DFT results

## α-cristobalite SiO2(101) with 4.9 single silanols per nm², Si atom (in Cl4HOSi2; bonded to O, Cl and Si, and to O of the surface) of the adsorbed product of the step O-Si(SiCl3)Cl2* + H2O → O-Si(SiCl3)Cl(OH)* + HCl (earlier: Si2Cl6 binds at O-H and loses Cl as HCl; SiCl3 = trichlorosilyl), coverage 0.61 per nm²
r2SCAN on r2SCAN+rVV10 geometries results
remark: the product may have lower forms
Si Bader charge (ground state): 2.55 e
final-state partial charge on Si from Bader analysis, including the charge of the core hole: 1.96 e
Bader electrons gained by the adsorbate upon core-hole creation (overestimates the charge transfer): 0.22

## bare (0001) β-Si₃N₄, surface Si atom (bonded to 3 N, and to Cl of the adsorbate; 0.2 Å below the adsorbate-free surface's top heavy atom) beside reacted SiCl4 (split into Cl3Si (on N and Si) and Cl (on Si)), adsorbed at an areal density of 0.67/nm²
r2SCAN on r2SCAN+rVV10 geometries results
remark: the surface is metastable, as it has a lower form; other products may be lower
Si Bader charge (ground state): 3.03 e
final-state partial charge on Si from Bader analysis, including the charge of the core hole: 2.84 e